DFT results

At the GGA-PBEsol level, T2-V5B2Si (under uniaxial strain of +1% in the [110] direction) shows a density of states within about 0.4 eV of the Fermi level of 0.483 states/eV per atom, an energy relative to the unstrained cell of 1.383 meV/atom and a uniaxial stress, positive in tension of 4.099 GPa. At the GGA-PBEsol level, RuCoSi4 (space group No. 166) (pressurized to 16 GPa) shows a density of states within about 0.4 eV of the Fermi level of 0.355 states/eV per atom.